Calculated properties

| formula | symmetry | case | method | remark | result |
|---|---|---|---|---|---|
| Ca2Pd3 | - | (110)-cut slab, about 9 Å thick, with La for the outermost Ca | GGA-PBEsol | - | electronic density of states near the Fermi level (within about 0.2 eV) 0.406 states/eV per atom |
| F6Na2Ti | P-31m | neutral Ti on the Na site, 27-atom cell | PBEsol+SOC | - | total spin magnetic moment of the cell 2.999 μB; largest single-site spin moment (m_max) 1.041 μB; highest atom-resolved orbital moment m_L in absolute value 0.039 μB |
| Al2O5V | Cmcm | (001) face, 9.6 Å film | HSE | - | ionization potential (IP) 7.38 eV |
| AgSeY2 | Cmcm | - | r2SCAN+SOC | - | electronic density of states near the Fermi level (within about 0.2 eV) 0.504 states/eV per atom |
| Hf2InN6Sc3 | Pm | - | r2SCAN+D3(BJ) | - | electronic density of states near the Fermi level (within about 0.4 eV) 0.182 states/eV per atom |
| ordered InP0.75Sb0.25 | - | (11-20)-cut slab, about 11 Å thick ({110} on the underlying cubic axes), with As for the outermost Sb | HSE | - | theoretical band gap 1.32 eV |
| BiHSrZn | P3m1 | (11-20) face, 11.2 Å film | HSE | - | theoretical min. direct gap 1.725 eV |
| double perovskite Ba2MoNiO6 | Fm-3m | neutral Li interstitial, 40-atom cell, from the pure elements | GGA-PBEsol | not the ground state | energy of formation 0.59 eV |
| Ba2In2O5 | P4/mmm | Ge substituting for In, 25% Ge | r2SCAN+rVV10 | doubtful | total spin magnetic moment of the cell 0.375 μB; largest single-site spin moment (m_max) 0.032 μB |
| Ir2NbSb2Y | Pmn2_1 | - | r²SCAN | - | electron effective mass m* 0.69 m0 |
| Cs5CuSb2 | R-3m | neutral Sb on the Cu site, 32-atom cell, from the pure elements | optPBE-vdW | doubtful: it includes the strain energy of another functional's geometry | energy of formation -0.09 eV |
| MgTiIrRh | F-43m | neutral Mg-on-Ir antisite, 32-atom cell | TM | - | electronic density of states near the Fermi level (within about 0.4 eV) 0.299 states/eV per atom |
| Al4CuRu | I4/mmm | neutral vacancy on the Al sublattice, 24-atom cell, from the pure elements | HSE | doubtful: it includes the strain energy of another functional's geometry | energy of formation 1.27 eV |
| Pt4Rh | R-3m | (10-11) face, 9.5 Å film | r²SCAN | - | electronic density of states near the Fermi level (within about 0.2 eV) 1.744 states/eV per atom |
| RhRuTiZn | - | (110)-cut slab, about 9 Å thick, with Ir for the outermost Rh | optPBE-vdW | - | electronic density of states near the Fermi level (within about 0.2 eV) 0.724 states/eV per atom |
| Ag2PdCoF6 | P-1 | (110) surface, 6.4 Å film | GGA-PBEsol | - | ionization potential (IP) 6.75 eV |
| Al7Pd2Y3 | R-3m | Ag on the Pd site, 1 in 8 | r2SCAN+SOC | - | electronic density of states near the Fermi level (within about 0.4 eV) 0.444 states/eV per atom |
| KPZn | - | (11-20)-cut slab, about 8 Å thick, with Cs for the outermost K | r²SCAN | - | CBM depth below vacuum 1.46 eV |
| PSSb2Sc4 | P2/m | neutral S on the P site, 32-atom cell, from the pure elements | r²SCAN | - | energy of formation -0.70 eV |
| AgHfTa | P4/nmm | (100) face, 13.5 Å film | r²SCAN | - | surface energy σ 2.15 J/m^2 |
| CuNi2Ru | R3m | (11-20) face, 6.4 Å film | r²SCAN | - | electronic density of states near the Fermi level (within about 0.2 eV) 1.091 states/eV per atom; electron spin polarization in an energy window around E_F -34.34 %; largest single-site spin moment (m_max) 1.112 μB |
| α-I3Ru | R-3 | nanosheet, 1 layer | rVV10 | - | cleavage energy E_cl 0.38 J/m^2 |
| Ta8Zn | I4/mmm | (100) face, 9.6 Å film | vdW-DF2 | - | electronic density of states near the Fermi level (within about 0.2 eV) 0.878 states/eV per atom |
| ErGe2Mn2 | I4/mmm | (100) face, 5.8 Å film | r²SCAN | doubtful: the cell isn't fully relaxed | surface energy σ 1.33 J/m^2 |